Simulation summary

| compound | case | functional | remark | interlayer sliding energy measured from the AbC AbC registry [meV per unit cell] | spacing of the atomic planes bounding the van der Waals gap [angstrom] |
|---|---|---|---|---|---|
| parallel bilayer of CaI2 with its upper layer shifted 5/6 of the cell's long diagonal from AbC CaB stacking | in-plane positions lettered from the bottom up, anions as capitals, AbC AbC corresponds to 1/3 | r2SCAN+rVV10 | not checked against measurements | 47.45 | 3.946 |